Calculated properties

reduced-density amorphous InGaZnO₄ (ρ = 4.75 g cm⁻³), In atom (bonded to 6 O at 2.03 to 2.28 Å), defect-free quenched configuration #7 by LAK on r2SCAN geometries (remark: such values missed their lab check, which had only other elements; a learned potential made the glass) → indium-115 quadrupolar coupling C_Q -166 MHz
amorphous In-Ga oxide (In:Ga = 3:1), In atom (bonded to 6 O at 2.10 to 2.34 Å), defect-free, quenched sample 3 by r2SCAN with semicore states (remark: such values missed their lab check, which had only other elements; a learned potential made the glass) → indium-115 quadrupolar coupling C_Q -222 MHz
amorphous oxide with a metal composition of In:Ga:Zn = 2:1:1, In atom (bonded to 5 O; 2.85 Å from the defect) at interstitial H (charge -1; as a hydroxyl; nearest metals Zn at 2.4 Å, Zn at 2.5 Å, In at 2.6 Å, In at 2.8 Å and In at 3.0 Å) by LAK on r2SCAN geometries (remark: such values missed their lab check, which had only other elements; a learned potential made the glass; metals trap two of the electrons, and in HSE06 such forms are almost never as stable as charge +1) → indium-115 quadrupolar coupling C_Q 124 MHz
amorphous In2O3, In atom (bonded to 6 O at 2.09 to 2.41 Å), defect-free, quenched sample 4 by HSE06 on r2SCAN geometries (remark: such values missed their lab check, which had only other elements; a learned potential made the glass) → indium-115 quadrupolar coupling C_Q -336 MHz
amorphous In-Ga-Zn oxide (In:Ga:Zn = 5:1:6), In atom (bonded to 5 O; 3.52 Å from the defect) at an O vacancy (charge 0; the missing O was bonded to 1 In and 3 Zn; nearest metals In at 1.5 Å, Zn at 1.5 Å, Zn at 2.4 Å, Zn at 2.9 Å and In at 3.5 Å) by LAK on r2SCAN geometries (remark: such values missed their lab check, which had only other elements; a learned potential made the glass; it may ionize in a larger cell) → indium-115 quadrupolar coupling C_Q -143 MHz